DFT results

Task: estimate the DFT (r2SCAN) result for NaAg2GeSi in I4mm (on the lattice of SrAg2GeSi).
Answer: DOS near EF (about ±0.2 eV) 0.444 states/eV per atom

Task: estimate the hybrid DFT (HSE06) result for Nb₈In in No. 139.
Answer: DOS near EF (about ±0.2 eV) 0.834 states/eV per atom

Task: estimate the DFT (r2SCAN) result for AgAl in No. 65 (remark: doubtful).
Answer: DOS near EF (about ±0.2 eV) 0.320 states/eV per atom

Q: What does rMS-RPBEl give for Nb₄Ge₃ in No. 139?
A: The DOS near EF (about ±0.2 eV) is 0.599 states/eV per atom.

Q: What does DFT (PBEsol) give for Ni₃Sn in No. 139?
A: The DOS near EF (about ±0.2 eV) is 0.641 states/eV per atom, the average Fermi velocity is 3.951 10⁵ m/s, the modulus of rigidity (Hill average) is 69.91 GPa, the Young's modulus (Voigt–Reuss–Hill average) is 186.8 GPa, the second-order elastic constant C11 is 262.1 GPa and the second-order elastic constant C12 is 139.6 GPa.

Task: estimate the DFT (r2SCAN) result for NiNbO₃ in No. 167.
Answer: DOS near EF (about ±0.2 eV) 0.805 states/eV per atom, electron spin polarization in an energy window around EF -99.62 % and highest spin moment of any atom 1.180 μB

Task: estimate the r²SCAN+SOC result for VCd₃ in No. 221 (in the NbCd₃ lattice).
Answer: DOS near EF (about ±0.2 eV) 0.671 states/eV per atom, highest spin moment of any atom 2.694 μB and maximum absolute local orbital moment 0.073 μB

Q: What does optPBE-vdW give for YCrFeCoC in No. 47 (-3% equibiaxial strain in (001))?
A: The DOS near EF (about ±0.2 eV) is 0.789 states/eV per atom, the electron spin polarization in an energy window around EF is -22.25 % and the highest spin moment of any atom is 1.221 μB.

Task: estimate the DFT (PBEsol) result for InGa₂B₂Bi₅ in No. 160.
Answer: DOS near EF (about ±0.2 eV) 0.190 states/eV per atom

Task: estimate the vdW-DF3-opt1 result for TaSn2S3Se3 in P3m1 (on the lattice of TaPt2S3Se3).
Answer: DOS near EF (about ±0.2 eV) 0.233 states/eV per atom

Task: estimate the hybrid DFT (HSE06) result for Pb₂HgSeTe₂ in No. 139.
Answer: DOS near EF (about ±0.2 eV) 0.109 states/eV per atom

Q: What does r²SCAN-L give for TiRuIr₂Si₅ in No. 156 (in the TiRuNi₂Si₅ lattice)?
A: The DOS near EF (about ±0.2 eV) is 0.495 states/eV per atom.

Q: What does DFT (r2SCAN) give for Zr₃TaC₄ in No. 221?
A: The DOS near EF (about ±0.2 eV) is 0.177 states/eV per atom, the modulus of rigidity (Hill average) is 192.9 GPa, the Young's modulus (Voigt–Reuss–Hill average) is 463.0 GPa, the second-order elastic constant C11 is 528.4 GPa, the second-order elastic constant C12 is 121.4 GPa and the second-order elastic constant C44 is 186.2 GPa.

Task: estimate the r²SCAN+SOC result for Hf2VGe2 in P4/mbm.
Answer: DOS near EF (about ±0.2 eV) 0.487 states/eV per atom

Task: estimate the DFT (PBEsol) result for Ti₅W₄Ir in No. 123.
Answer: DOS near EF (about ±0.2 eV) 1.218 states/eV per atom, modulus of rigidity (Hill average) 58.56 GPa, Young's modulus (Voigt–Reuss–Hill average) 161.0 GPa, second-order elastic constant C11 277.4 GPa, second-order elastic constant C12 195.8 GPa and second-order elastic constant C13 170.8 GPa

Task: estimate the DFT (r2SCAN) result for TiMnIrNi in No. 131.
Answer: DOS near EF (about ±0.2 eV) 0.480 states/eV per atom, electron spin polarization in an energy window around EF -79.08 %, modulus of rigidity (Hill average) 87.12 GPa, Young's modulus (Voigt–Reuss–Hill average) 227.8 GPa, second-order elastic constant C11 274.4 GPa and second-order elastic constant C12 129.3 GPa

Q: What does WC give for AuZn5 in Cmmm?
A: The DOS near EF (about ±0.2 eV) is 0.265 states/eV per atom.

Q: What does OFR2 give for Ta₂Co in No. 140 (+1.6% axial strain in the [001] direction) (remark: doubtful: the average over energy may be far from the value at the Fermi level itself, and can even change the other way)?
A: The DOS near EF (about ±0.2 eV) is 0.904 states/eV per atom.

Q: What does DFT (PBEsol) give for SrNiGe2 in Cmcm (+1.2% biaxial strain in the (010) plane)?
A: The DOS near EF (about ±0.2 eV) is 0.526 states/eV per atom, the E(ε) − E(0) is 1.772 meV per atom and the mean in-plane stress (negative in compression) is 1.304 GPa.

Task: estimate the DFT (PBEsol) result for Ta2Mo5 in R-3m (-1% biaxial strain in the (10-10) plane).
Answer: DOS near EF (about ±0.2 eV) 0.459 states/eV per atom, E(ε) − E(0) 4.374 meV per atom and mean in-plane stress (negative in compression) -4.229 GPa

Task: estimate the hybrid DFT (HSE06) result for Ni₃AuZn in No. 15.
Answer: DOS near EF (about ±0.2 eV) 0.461 states/eV per atom

Q: What does DFT (PBEsol) give for GaAuTe₂ in No. 166?
A: The DOS near EF (about ±0.2 eV) is 0.487 states/eV per atom and the average Fermi velocity is 8.871 10⁵ m/s.

Q: What does DFT (r2SCAN) give for YGa₃ in No. 221 (in the YPt₃ lattice)?
A: The DOS near EF (about ±0.2 eV) is 0.354 states/eV per atom and the average Fermi velocity is 8.363 10⁵ m/s.

Task: estimate the DFT-LDA result for NiPtCuAl3 in Pmm2 (at 5 GPa).
Answer: DOS near EF (about ±0.2 eV) 0.419 states/eV per atom

Q: What does PBEsol+SOC give for CrAs in No. 109?
A: The DOS near EF (about ±0.2 eV) is 1.014 states/eV per atom, the highest spin moment of any atom is 2.892 μB and the maximum absolute local orbital moment is 0.011 μB.
Experiment gives CrAs (MnP type, Pnma) an ordered moment of 1.7 μB (for Cr, double helical order).

Task: estimate the PBEsol+D3(BJ)+SOC result for BaMgAgGa in No. 160 (under 6 GPa).
Answer: DOS near EF (about ±0.2 eV) 0.599 states/eV per atom and average Fermi velocity 3.615 10⁵ m/s

Task: estimate the DFT (r2SCAN) result for BaAg₂AlSe₄ in No. 121 (in the BaAg₂InSe₄ lattice).
Answer: DOS near EF (about ±0.2 eV) 0.395 states/eV per atom

Task: estimate the HSE03 result for Ti₃TaNb₂GeSi₂ in No. 38.
Answer: DOS near EF (about ±0.2 eV) 0.541 states/eV per atom

Q: What does LAK give for HfFe₂Sn₃ in No. 65?
A: The DOS near EF (about ±0.2 eV) is 0.692 states/eV per atom.

Q: What does BEEF-vdW give for L11 PtCo in No. 166?
A: The DOS near EF (about ±0.2 eV) is 1.110 states/eV per atom, the average Fermi velocity is 3.745 10⁵ m/s, the electron spin polarization in an energy window around EF is -67.52 % and the highest spin moment of any atom is 1.913 μB.
Experiment gives PtCo (CuAuI type, P4/mmm) an ordered moment of 1.6 μB (for Co, atomically ordered).

Task: estimate the hybrid DFT (HSE06) result for Ti₂WAl₂ in No. 12 (+2.4% equibiaxial strain in (001)).
Answer: DOS near EF (about ±0.2 eV) 0.363 states/eV per atom, E(ε) − E(0) 17.31 meV per atom and mean in-plane stress (negative in compression) 6.955 GPa

Task: estimate the AM05 result for Na₆CdSn₂ in No. 12 (-2% equibiaxial strain in (100)).
Answer: DOS near EF (about ±0.2 eV) 0.168 states/eV per atom